Computed values

BaSrPt [P4/nmm, no. 129] | PET-MAD-S 1.6 (machine-learned potential) | bulk modulus B: 32 GPa
Ta3WTi2C6 [P-3m1] | MACE-MPA-0 (machine-learned potential) | bulk modulus B: 334 GPa